Calculated properties

With PBE0-D3(BJ)//ωB97X-D3(BJ), we obtain for the gas-phase dissociative electron attachment e⁻ + SnMe(OH)2 → SnMe(OH) + OH⁻ (remark: not checked against measurements) a thermochemical threshold energy at 0 K of 0.83 eV. Calculations on the H interstitial paired with a S atom occupying an O lattice site (H_{i}–S_{O}) in monoclinic HfO2 (charge state +3, 3-fold coordinated O site, C1 symmetry) with PBEsol at r2SCAN's lattice yield a bond length H-O (at the defect) of 0.998 Å, a distance H···O (to the nearest acceptor that the defect's H faces) of 1.83 Å and a bond length S-O (at the defect) of 1.704 Å. With HSE06 ΔSCF on r2SCAN+rVV10 geometries, we obtain for an N atom (in C8H26N4Sn; bonded to H, 2 C and Sn) of reacted Sn(NMe2)4 (turned into C8H26N4Sn (with H2 from the slab, on O)) on α-quartz SiO2(0001) with 9.7 geminal silanols per nm² (coverage 0.70 per nm²) (remark: its lab check passed, but had no case like this; other products may be lower) a core-level N 1s binding energy (from the vacuum level of the adsorbate-free surface, calibrated to one measured line) of 406.35 eV. Calculations on F⁻ formation from gaseous LaOF by electron-induced ion-pair dissociation, leaving LaO⁺ with CCSD(T)//ωB97X-D3(BJ) (remark: not checked against measurements) yield a thermochemical threshold energy at 0 K of 7.93 eV. With r2SCAN, we obtain for an In atom (bonded to 5 O at 2.07 to 2.28 Å) (the lower in coupling of 2 such) in a-In–Ga–Zn–O with cation ratio In:Ga:Zn = 10:1:1 (quenched, defect-free, sample ID 1) (remark: such values missed their lab check, which had only other elements; a learned potential made the glass) a quadrupole coupling C_Q of ¹¹⁵In of 138 MHz and a field-gradient asymmetry η of 0.49. Calculations on the Ru interstitial (Ru_{i}) in 4H-SiC (charge-state-specific ground-state geometry) with HSE06 (remark: not checked against measurements) yield a relaxation volume (charge +2, Fermi level at the valence band top) of 10.9 Å³, a relaxation volume (charge +2, Fermi level at the conduction band bottom) of 11.6 Å³, a slope of the formation energy with tensile biaxial strain in the (001) plane (charge +2, Fermi level at the valence band top) of -408 meV/% and a slope of the formation energy with tensile strain under uniaxial stress along [100] (charge +2, Fermi level at the valence band top) of -161 meV/%. Calculations on the aqueous reaction HF + SiH3(GeH3) → SiH3F + GeH4 (undissociated molecules at 1 mol/L in pure water, no explicit solvent) with PBE0-D3(BJ)/SMD//B3LYP-D4 (remark: checked against only a few measurements; the continuum hydrates HF too weakly) yield a Gibbs energy of reaction at 25 °C of -81.8 kJ/mol. Calculations on the gas-phase dissociative ionization e⁻ + MoCl(OEt) → MoCl + OEt⁺ (rearranged) + 2 e⁻ with ωB97M-V//ωB97X-D3(BJ) (remark: not checked against measurements) yield a thermochemical threshold energy at 0 K of 9.78 eV. Calculations on an O vacancy in a stack of monoclinic HfO2(010) between Mo(110) electrodes with 5.6 more O per nm² (9.5 Å from the electrode's outer plane at interface 2, in the monoclinic HfO2, at a site bonded to 4 Hf, 9.4×10¹³ per cm²) with LAK (remark: one site in one model) yield a charge state at the electrode's Fermi level of 0.00 e and a number of Bader electrons that the electrode gains from the defect of 0.01. Calculations on the B interstitial (B_{i}) in cubic Y2O3 with DD-RSH-CAM (remark: a lower state may be missing; a charge may not be stable; this method missed its lab check on levels) yield an emission width at 300 K (hole capture at charge +2) of 0.65 eV. Calculations on the reaction Si-CH3 + HF → Si-F + CH4 of one molecule with one Si-CH3 bond in Si40C44H60 model of a-SiC:H at 42 at% H (at one 1.89 Å bond picked for a low product, with the attacked Si bonded to 4 C, and the leaving C to 3 H and 1 Si at angles of 104°, 109° and 122° to the bond) with r2SCAN on r2SCAN+rVV10 geometries (remark: barely checked against measurements; the glass is a bond-switching model; probably about 0.2 eV too low, to judge by coupled cluster on molecules) yield a transition-state energy (relative to the free gas and the empty glass) of 1.58 eV and an activation barrier (from the molecule's lowest state beside the bond) of 1.89 eV. Calculations on aqueous [TiCl(OH)3(H2O)2] (distorted octahedral, singlet) with B3LYP-D4/C-PCM with no outer waters yield a O-H bond length of the most positive H of 0.972 Å, a zero-point energy of 230.9 kJ/mol and a coordination number of Ti of 6. Calculations on the gas-phase dissociation InMe(acac)⁻ → InMe⁻ + acac (acac: acetylacetonato) with ωB97M-V//ωB97X-D3(BJ) (remark: not checked against measurements) yield a dissociation energy at 0 K of 3.83 eV. Calculations on the Ti + Ni system (two neutral atoms in free space) (ΔE = E_pair − ΣE_atom, lowest electronic state identified) with scalar-relativistic Hartree-Fock (remark: not checked against measurements) yield an interaction energy (0.5 Å apart) of 1089.5 eV, an interaction energy (0.6 Å apart) of 553.3 eV, an interaction energy (0.7 Å apart) of 301.9 eV, an interaction energy (0.8 Å apart) of 176.6 eV, an interaction energy (0.9 Å apart) of 108.2 eV and an interaction energy (1 Å apart) of 67.52 eV. Calculations on the (310) surface of CuAl2 in #140 (outer planes as cut: Al/Al/Cu2/Al at depths of 0.0/0.1/0.4/0.6 Å, axes: 6.0 × 6.0 × 4.9 Å) with r2SCAN+rVV10//rev-vdW-DF2 (remark: not checked against measurements; in this method the crystal is unstable against its neighbouring phases) yield a surface energy of 1.5 J/m². With harmonic transition-state theory on RPBE//rev-vdW-DF2, we obtain for the reaction Ti(C6H6)* → Ti* + C6H6* on Si-terminated TiSi(210) (axes b < c < a) (remark: no saddle was found on the path) a log10 of the forward rate constant in s⁻¹ (200 °C) of -1.8, a log10 of the forward rate constant in s⁻¹ (300 °C) of 1.2, a log10 of the forward rate constant in s⁻¹ (400 °C) of 3.3 and a log10 of the backward rate constant in s⁻¹ (300 °C, per site at unit coverages) of 13.0. Calculations on a 6-atom Ir cluster on Ti(0001) (lowest form found, unreacted with the surface) with RPBE (remark: the same calculation in r2SCAN+rVV10 missed its lab check; the slab's magnetism may be an artefact) yield a binding energy per atom against isolated adatoms (positive if bound) of -0.10 eV, an energy per atom relative to the bulk metal of -1.04 eV, a binding energy per atom against free atoms (positive if bound) of 7.57 eV and an energy to split into adsorbed clusters of 3 and 3 atoms of 0.16 eV. With optB88-vdW//rev-vdW-DF2, we obtain for the reaction O2* → 2 O* on Rh(211) precovered with 16.9 O per nm² (1.07 nm² cell) (remark: the same calculation in rev-vdW-DF2 missed its lab check on clean surfaces' barriers; the layer has a lower arrangement that the search missed; the surface itself rearranges; may include a further rebuilding of the surface; the layer is metastable; any barrier to entering the layer is left out) an energy of the transition state relative to the gas-phase reactant of -1.60 eV. Calculations on CCHCHCHCC bound to the (001) face of β-Mo2N terminated by both molybdenum and nitrogen with rev-vdW-DF2 (remark: this method missed its lab check) yield a formation energy (against CH4(g) and H2(g)) of 5.75 eV. With RPBE ΔSCF on r2SCAN+rVV10 geometries, we obtain for a surface Co atom (bonded to 7 Si, and to Cl of the adsorbate; 0.5 Å below the adsorbate-free surface's top heavy atom) beside reacted InCl3 (split into Cl2In (on Co and Si) and Cl (on Co and Si)) on bare CoSi2(111), ending in a Si-Co-Si trilayer (coverage 0.91 per nm²) (remark: its lab check passed, but had no case like this; its calibration, in a metal, may not carry over; other products may be lower) a core-level Co 2p3/2 binding energy (from the Fermi level, calibrated to one measured line) of 778.35 eV. With PBE0-D3(BJ)//ωB97X-D3(BJ), we obtain for gaseous MoH2Cl2⁻ (quartet, anion of: dichlorodihydridomolybdenum) (remark: the doublet is spin-contaminated, so the true gap may differ much) an electronic energy of the doublet relative to the quartet of 0.59 eV. With PBE0-D3(BJ), we obtain for gaseous Hf(OMe)3(SMe) a Hf-O distance (centre to ligand) of 1.906 Å, a Hf-S distance (centre to ligand) of 2.450 Å, an intrinsic atomic orbital charge on the central Hf of 1.45 e and a Bader charge on the central Hf of 2.57 e. Calculations on H atom transfer from adsorbed SiHOH to the Si-terminated Mo5Si3(110) surface, leaving SiOH* with RPBE//rev-vdW-DF2 (remark: not checked against measurements) yield a reaction energy (each species adsorbed separately) of -0.28 eV. With HSE06, we obtain for Ba2N in #166 (r²SCAN geometry) (remark: without dispersion, so weakly bound layers or chains may lie too far apart) a mean Fermi velocity of 4.84 ×10⁵ m/s.